DFT results

* rubidium lithium tungsten oxide (RbLiWO4) in I-4, no. 82, uniaxial strain ε = -2.4% along [001]: HSE06 volume 19.0 A^3/atom
* BiSbSe3 in P2_1/m, no. 11: optB88-vdW volume 31.4 A^3/atom